First-principles data

the Au₂AgZn (110) surface in P4/mmm, no. 123 (slab thickness = 8.5 Å) was studied in DFT-r2SCAN, where its average DOS within approximately ±0.2 eV of the Fermi level equals 0.257 states/eV per atom.
The (100) surface of In3Al2P5 in C2 (13.5 Å film) was studied in DFT-PBEsol, where its VBM depth below vacuum equals 4.69 eV.